Calculated properties

According to r²SCAN, Ti2VCN2 [I4/mmm] has a mean atomic volume of 9.3 Å³/atom.
According to PBEsol, Ca1 P2 Zn2 [P-3m1, no. 164] (-1% uniaxial deformation along [0001]) has a m_e* of 0.32 m_e.